{"compound": "near-interface N dangling bond back-bonded to three Ga atoms in Al2O3/Al0.25Ga0.75N(0001)", "system": "1.0 Å into the Al0.25Ga0.75N from interface 2, the N face, (000-1), of Al0.25Ga0.75N against Al2O3, total charge 0, reaction: N• + H2 → N-H + H", "method": "RPBE", "remark": "one path at one site in one model; a doubtful saddle; no saddle lies above both ends; the start was held apart, and is no minimum; not checked against measurements", "forward barrier height [eV]": 0.00}
{"compound": "low-density non-crystalline InGaZnO4 (mass density 5.53 g/cm³)", "system": "O atom (bonded to 1 In and 2 Zn; 3.29 Å from the defect) at an O vacancy (charge 0; the missing O was bonded to 2 Ga and 2 Zn; nearest metals Ga at 1.2 Å, Zn at 1.8 Å, Zn at 1.9 Å, Ga at 2.6 Å and Ga at 2.9 Å)", "method": "DFT-r2SCAN", "remark": "such values missed their lab check; a learned potential made the glass", "¹⁷O quadrupole coupling C_Q (eQV_zz/h) [MHz]": 4.90, "η (EFG)": 0.88}
{"compound": "α-cristobalite SiO2(101) with 4.9 Si-H per nm²", "system": "reaction Si-H* + MoOCl4 → Si-(MoOCl4·H)*, 1.63 nm² cell", "method": "r2SCAN+rVV10", "remark": "this method missed its lab check on barriers", "transition-state energy relative to the adsorbed state [eV]": 1.27, "transition-state energy referenced to the reactants at infinite separation [eV]": 0.77}
{"compound": "adsorbate-free Mo (110) facet", "system": "surface Mo atom (bonded to 10 Mo, and to N of the adsorbate; 0.1 Å above the adsorbate-free surface's top heavy atom; one of 2 alike) beside intact adsorbed 1,2,4-triazole, adsorbed at a surface density of 0.89 × 10¹⁴ per cm²", "method": "PBEsol ΔSCF on r2SCAN+rVV10 geometries", "remark": "its lab check passed, but had no case like this", "Mo 3d5/2 binding energy (referenced to the Fermi level, calibrated to one measured line) [eV]": 227.81, "molybdenum 3d5/2 core-electron binding energy shift (ΔCEBE) from the same level in the substrate [eV]": -0.09}
{"compound": "pyridine adsorbed on fluorinated α-Al2O3(0001), with 15.3 bridging F per nm²", "system": "intact molecule, surface coverage 0.73 nm^-2", "method": "r2SCAN+rVV10", "remark": "not checked against measurements", "adsorption energy (negative if bound) [eV]": -0.39}
{"compound": "amorphous In-Ga-Zn oxide (In:Ga:Zn = 2:1:1)", "system": "O atom (bonded to 3 In and 1 Zn; to 2 In and 1 Zn without the defect; 3.70 Å from the defect) at an O vacancy (charge +2; the missing O was bonded to 1 In, 1 Ga and 1 Zn; nearest metals Ga at 2.1 Å, Zn at 2.1 Å, In at 2.3 Å, In at 3.7 Å and In at 3.8 Å)", "method": "DFT-r2SCAN", "remark": "such values missed their lab check; a learned potential made the glass", "¹⁷O quadrupole coupling C_Q (eQV_zz/h) [MHz]": 4.92, "η (EFG)": 0.30}
{"compound": "Σ17 [001](530) STGB of an fcc gold bicrystal", "method": "DFT-PBEsol", "remark": "not checked against measurements", "separation energy [J/m²]": 2.03}
{"compound": "gaseous SeOCl2⁻", "system": "doublet, anion of: dichlorooxoselenium", "method": "ωB97X-D3(BJ)", "Hirshfeld charge on Se [e]": 0.30, "Hirshfeld charge on O [e]": -0.34, "Hirshfeld partial charge on each chlorine atom [e]": -0.48, "Hirshfeld ρs(Se)": 0.56, "Hirshfeld ρs(O)": 0.38, "Hirshfeld atomic spin population of each Cl": 0.03}
{"compound": "a free-standing (210) film of 5 cation layers cut from antipolar orthorhombic (Pbca) Hf0.5Zr0.5O2", "system": "indexed on a 10.0 × 5.2 × 5.1 Å cell, Hf and Zr in alternate planes, bare", "method": "r2SCAN+rVV10", "remark": "not checked against measurements", "⟨dM–O⟩ for μ_2-O at the higher-E_vac surface [Å]": 2.00, "⟨q_Bader⟩ of O bound to 2 cations at the higher-E_vac surface [e]": -1.27, "⟨dM–O⟩ for μ_3-O at the higher-E_vac surface [Å]": 2.16, "⟨q_Bader⟩ of O bound to 3 cations at the higher-E_vac surface [e]": -1.32}
{"compound": "a-In-Zn-O (cation ratio In:Zn = 1:3)", "system": "O atom (bonded to 1 In and 3 Zn; 2.87 Å from the defect) at an O vacancy (charge 0; the missing O was bonded to 1 In and 3 Zn; nearest metals In at 1.7 Å, Zn at 1.8 Å, Zn at 1.9 Å, Zn at 2.3 Å and Zn at 3.4 Å)", "method": "HSE06 on r2SCAN geometries", "remark": "such values missed their lab check; a learned potential made the glass", "¹⁷O quadrupole coupling C_Q (eQV_zz/h) [MHz]": -2.28}
{"compound": "orthorhombic NiSi(001)", "space_group": "Pnma", "system": "outer planes as cut: Si/Ni/Ni/Si at depths of 0.0/0.6/1.3/1.9 Å, axes: 5.2 × 3.4 × 5.6 Å", "method": "rev-vdW-DF2", "remark": "not checked against measurements", "E_vac − EF [eV]": 4.72, "measured": "NiSi (Pnma): work function 4.82 eV"}
{"compound": "the gas-phase dissociative ionization e⁻ + Mo(EtCp)(CO)2(NO) → Mo(EtCp)(CO)(NO)⁺ + CO + 2 e⁻", "method": "PBE0-D3(BJ)//ωB97X-D3(BJ)", "remark": "not checked against measurements; the double hybrid and the other functionals disagree", "thermochemical reaction threshold ΔE(0 K) [eV]": 9.05}
{"compound": "amorphous TiO2 with 4.1 OH per nm²", "system": "reaction O-H* + Hf(NMe2)4 → O-Hf(NMe2)3* + HNMe2 (Hf(NMe2)4 = tetrakis(dimethylamido)hafnium) at a full inhibitor layer of aniline (bound by aniline + OH* → C6H6N* + H2O; 2.7 per nm²), less one molecule per cell,, 1.46 nm² cell", "method": "rev-vdW-DF2//r2SCAN+rVV10", "remark": "not checked against measurements; one patch of a glass that a learned potential made", "reaction energy to the adsorbed products, relative to the separated reactants [eV]": -2.81}
{"compound": "polar orthorhombic (Pca21) HfO2 with Sc on 12.5% of the cation sites and compensating vacancies on 3.12% of the O sites", "system": "fully relaxed, one Hf28Sc4O62 SQS, uniform shift-across (SA) switching path through Pbcm, O passing through the cation planes", "method": "DFT (LDA)", "remark": "the same calculation in r2SCAN+rVV10 missed its lab check; real films switch at far lower fields", "intrinsic coercive field from the maximum slope of the switching path, forward [MV/cm]": 18.2, "intrinsic coercive field from max. dE/dP along the path, backward switching [MV/cm]": 18.2}
{"compound": "Si", "system": "substitutional Be (Be(Si)), charge -1, spin 1/2, about C3v symmetry, nucleus: Si with 4 Si at 2.36 Å, 7.6 Å from the atom with the most spin, mean of 3 alike", "method": "DFT-HSE06", "remark": "probably depends on the cell's size; the isotropic part lacks core polarization", "isotropic hyperfine constant a(²⁹Si) [MHz]": -2.39, "anisotropic ²⁹Si hyperfine constant b (A∥ = a + 2b) [MHz]": -1.44}
{"compound": "reaction CoCp(CO)* → Co(CO)* + (Cp)* on Co(0001)", "method": "RPBE//rev-vdW-DF2", "remark": "the saddle has no imaginary mode on a rigid slab; the barrier may be far too high, as the path may not begin at the reactant's lowest pose", "ETS − EIS, with the adsorbed reactant as initial state [eV]": 1.32}
{"compound": "process IF5(g) + e⁻ → IF4(g) + F⁺(g) + 2e⁻", "method": "ωB97M-V//ωB97X-D3(BJ)", "remark": "not checked against measurements", "thermochemical reaction threshold ΔE(0 K) [eV]": 21.18}
{"compound": "reaction Ir(EtCp)(cod)* → Ir(cyclo[CCH2CH2CHCHCH2CH2CH])(EtCp)* + H* on Ir(111) precovered with 0.6 (EtCp) per nm²", "system": "1.61 nm² cell, cod: 1,5-cyclooctadiene", "method": "rev-vdW-DF2", "C-H bond length in the transition state (breaking bond) [Å]": 1.68, "rigid-slab imaginary frequency at the first-order saddle point, given as a positive number [cm⁻¹]": 835, "net Bader charge of the adsorbate at the transition state [e]": 0.11, "ZPE correction to Ea,fwd [eV]": -0.16}
{"compound": "atomic F adsorbed on hydroxylated rutile SnO2(110), with 4.7 terminal OH and 4.7 bridging OH per nm²", "system": "coverage 0.78 per nm²", "method": "r2SCAN+rVV10", "remark": "at best metastable, as a reacted form is lower in r2SCAN+rVV10", "adsorption-induced deformation energy of the surface [eV]": 0.86, "E_int between the deformed adsorbate and surface [eV]": -2.13, "nonlocal correlation contribution to the adsorption energy (dispersion) [eV]": -0.07, "ZPE change on adsorption [eV]": 0.04, "maximum harmonic frequency of the adsorbate [cm⁻¹]": 310}
{"compound": "orthorhombic Ti3Rh5", "space_group": "Pbam", "system": "r2SCAN cell and atomic positions, with b > a > c", "method": "DFT-PBEsol", "areal ballistic conductance for transport normal to the (001) plane [×10¹⁵ S/m²]": 0.418, "areal ballistic conductance for transport normal to the (100) plane [×10¹⁵ S/m²]": 0.367, "areal ballistic conductance for transport normal to the (010) plane [×10¹⁵ S/m²]": 0.450, "areal ballistic conductance for transport normal to the (110) plane [×10¹⁵ S/m²]": 0.384, "areal ballistic conductance for transport normal to the (101) plane [×10¹⁵ S/m²]": 0.387, "areal ballistic conductance for transport normal to the (011) plane [×10¹⁵ S/m²]": 0.417}
{"compound": "O DB back-bonded to one Si near SiO2/Si(111), structure model 2", "system": "0.7 Å deep in a-SiO2, measured from interface 2", "method": "DFT-r2SCAN", "remark": "one site in one model; shallow levels aren't counted", "stable charge state at the Si VBM [e]": 0.00, "stable charge state at the Si CBM [e]": -1}
{"compound": "gaseous BCl2(OSiMe3)", "system": "name: dichloro(trimethylsiloxy)borane", "method": "ωB97M-V//ωB97X-D3(BJ)", "remark": "not checked against measurements; the ion is at best metastable", "vertical detachment energy of the anion [eV]": 1.41}
{"compound": "β-Si3N4(0001) with 6.0 OH and 6.0 NH per nm², carrying the product of O-H* + MoCl5 → O-MoCl4* + HCl", "system": "H2 adsorbed, supercell area of 1.50 nm²", "method": "r2SCAN+rVV10", "remark": "not checked against measurements; the precursor's own reaction is doubtful; the slab has a lower form", "energy of molecular adsorption, with negative values meaning bound [eV]": -0.03}
{"compound": "a-HfO2 with an areal fluorine density of 6.7×10¹⁴ cm⁻²", "system": "reaction Hf* + 4 F* + 2 H(Me2amd)(g) → Hf vacancy + HfF2(Me2amd)2(g) + 2 HF(g) (Me2amd = N,N'-dimethylacetamidinate) at a top Hf atom (originally bonded to 5 F and 1 O), cell area 1.19 nm²", "method": "rev-vdW-DF2//r2SCAN+rVV10", "remark": "r2SCAN+rVV10 missed its lab check on which materials etch; one patch of a glass that a learned potential made; the surface is metastable, as it has a lower form", "overall ΔE per removed atom [eV]": 4.12}